Simulation summary

Formula, Symmetry, System, Method, Valence band maximum below the vacuum level [eV]
BaGaTaO5, C2/c, "(110) surface, 10.7 Å film", r2SCAN+D3(BJ), 5.55